Calculated properties

compound, symmetry, functional, ΔE_mix vs. F4̄3m ZnS and F4̄3m HgS [meV/atom]
cubic ordered Zn₀.₂₅Hg₀.₇₅S, "P4̄3m, cubic", Stillinger-Weber (force field), 12.43